Formula & Space group & Case & experiment & Theory & Remark & Result \\
\hline
orthorhombic In₂Ga₄AlSb₇ & Imm2 & neutral Ga-on-In antisite, cell size N_atoms = 28 & - & HSE06 & - & computed width of the largest electronic gap close to E_F 0.600 eV; computed energy gap between occupied and unoccupied states 0.600 eV \\
CsKZnSn & Ama2 & neutral Cs vacancy, 32-atom cell, from the pure elements & - & optPBE-vdW & doubtful: it includes the strain energy of another functional's geometry & E_form 1.0 eV \\
orthorhombic ordered Ta₀.₅Nb₀.₅Ru₂Co & Pmm2 & substitutional Zr impurity at the Ta site, substitution level 1/4 & - & BEEF-vdW & - & density of states N(E) averaged over approximately E_F ± 0.4 eV 1.228 states/eV per atom \\
ZrTi3V8 & P3m1 & Mg substituting for Ti (next to 1 Ti, 12 V and 3 Zr), 1 in 9 & - & optPBE-vdW & - & density of states N(E) averaged over approximately E_F ± 0.4 eV 1.561 states/eV per atom \\
B20 CoSi & - & - & - & PET-OMat-S (machine-learned potential) & - & mean atomic volume 11 Å3/atom \\
tetragonal MnRu₃In₄Sn₄ & P4 & - & - & BEEF-vdW & doubtful: it includes the strain energy of another functional's geometry & E_mix (ref. RuInSn and MnInSn, both P4/mbm) -1.920 meV per atom \\
rhombohedral SrLaPSe & R3m & neutral Sr-on-La antisite, cell size N_atoms = 28 & - & HSE06 & - & computed width of the largest electronic gap close to E_F 1.522 eV; computed energy gap between occupied and unoccupied states 0.000 eV \\
monoclinic GeSiS₃ & P2₁/c & - & - & LDA & - & computed E_g^dir 2.004 eV \\
MgScAu2Si2 & Amm2 & Ge substituting for Si, 1 in 8 & - & mBEEF & doubtful: it includes the strain energy of another functional's geometry & substitutional energy -0.1 eV \\
rhombohedral CoPt & R3m & - & CoPt (CuAuI type, P4/mmm): ordered moment = 1.6 μB (for Co, ordered) & r2SCAN & - & density of states N(E) averaged over approximately E_F ± 0.2 eV 0.874 states/eV per atom; near-E_F spin polarization -51.95 %; highest spin magnetic moment among all atomic sites 2.134 μB \\
monoclinic TaSe₂ & Cm & - & - & r²SCAN+rVV10 & - & density of states N(E) averaged over approximately E_F ± 0.4 eV 0.535 states/eV per atom \\
tetragonal V₆Ga₂C(101) surface & I4/mmm & 4.4 Å thick layer & - & PBEsol & - & computed VBM–CBM gap 0.0 eV \\
BaAlSnH & P3m1 & (11-20) surface, 4.6 Å film & - & LDA & - & conduction band minimum below the vacuum level 3.5 eV \\
cubic Ca₃Ag₈ & Im-3m & substitutional Sr impurity at the Ca site, 16.7% Sr substitution & - & r2SCAN & - & a-axis lattice constant 9.960 angstrom; average distance from the dopant site to its 12 nearest neighbors 3.416 angstrom; relative change in mean atomic volume 1.369 % \\
orthorhombic PdAg₂(001) surface & Pnma & 4.5 Å thick layer & - & HSE06 & doubtful & density of states N(E) averaged over approximately E_F ± 0.2 eV 0.281 states/eV per atom \\
tetragonal ordered PbSe₀.₅Te₀.₅ & I4₁/amd & neutral Se-on-Pb antisite, pure-element reservoirs, 32-atom supercell & - & r²SCAN+rVV10 & - & E_form 2.3 eV \\
hexagonal Y₃NiCu₂Al₃ & P-62m & - & - & HSE06 & - & density of states N(E) averaged over approximately E_F ± 0.2 eV 0.571 states/eV per atom \\
trigonal TaMo₄CN₄ & P3m1 & neutral Ta-on-Mo antisite (site 1 of 4), pure-element reservoirs, 40-atom supercell & - & WC & doubtful: it includes the strain energy of another functional's geometry & E_form -1.9 eV \\
tetragonal BaAg₂InSe₄ & I-42m & - & - & PET-MAD-S 1.6 (machine-learned potential) & - & isotropic shear modulus μ (Hill approximation) 16.23 GPa; modulus of elasticity (Hill average) 43.33 GPa; elastic stiffness coefficient c11 80.38 GPa; elastic stiffness coefficient c12 54.02 GPa; elastic stiffness coefficient c13 26.34 GPa; elastic stiffness coefficient c33 48.10 GPa \\
Rb2Ga2As2O & C2/m & - & - & r2SCAN & - & E_form -1.0 eV per atom \\
tetragonal ordered Hf₀.₂₅Zr₀.₂₅Ti₀.₅N & P4/mmm & - & - & SCAN+rVV10 & - & density of states N(E) averaged over approximately E_F ± 0.4 eV 0.425 states/eV per atom \\
trigonal ZrCl & P-3m1 & two-dimensional (2D) nanosheet, layer count 1 & - & r²SCAN+D3(BJ) & - & density of states N(E) averaged over approximately E_F ± 0.2 eV 0.540 states/eV per atom \\
tetragonal Co₃Ga₂Al & P4/mmm & - & - & WC & - & density of states N(E) averaged over approximately E_F ± 0.4 eV 0.591 states/eV per atom \\
tetragonal Y₈S₇ & I4/mmm & neutral Y vacancy (site 1 of 3), cell size N_atoms = 30 & - & PBEsol & - & computed energy gap between occupied and unoccupied states 0.000 eV \\